DFT results

crystal, case, method, remark, theoretical gap of the thin slab with its surface states (before the step) [eV], "highest occupied level of the slab (before the step, relative to vacuum) [eV]", "lowest unoccupied level of the slab (before the step, relative to vacuum) [eV]", theoretical gap of the thin slab with its surface states (at the transition state) [eV], "theoretical gap of the thin slab with its surface states (after the step, with any gaseous product gone) [eV]", "highest occupied level of the slab (after the step, with any gaseous product gone, relative to vacuum) [eV]"
α-cristobalite SiO2(101) with 4.9 single silanols per nm², "reaction O-SnCl3* + NH3 → O-SnCl2(NH2)* + HCl (co-reactant's ligand exchange; following O-H* + SnCl4 → O-SnCl3* + HCl; the grafted Sn is bonded to one O of the surface), 1.63 nm² cell", HSE06-D3(BJ)//r2SCAN+rVV10, -, 5.32, -8.92, -3.60, 5.76, 5.67, -8.57
I/Si(100)-(2×1) with I-Si-Si-I dimers, "etch step (*Si)2(*SiI)SiI + HF(g) → (*Si)2(*SiI)SiF + HI(g) (HF replacing I), 1.18 nm² surface cell", HSE06-D3(BJ)//r2SCAN+rVV10, "includes the strain of a crowded layer; its k-points omit Γ, so the gap may be too wide", 1.84, -5.86, -4.01, 1.82, 1.78, -5.86